Simulation summary

formula & case & functional & remark & ¹⁷O NMR quadrupolar coupling parameter C_Q [MHz] \\
\hline
a-InGaZnO4 (cooling rate 270 K/ps) & O atom (bonded to 3 Ga; 2.78 Å from the defect) at an O vacancy holding one H (charge +1; as H on metal; the missing O was bonded to 1 In, 1 Ga and 2 Zn; nearest metals Ga at 1.9 Å, In at 2.2 Å, Zn at 2.3 Å, Zn at 2.5 Å and Zn at 3.6 Å) & HSE06 on r²SCAN geometries & such values missed their lab check; a learned potential made the glass; includes a lasting rearrangement of the glass & 5.29 \\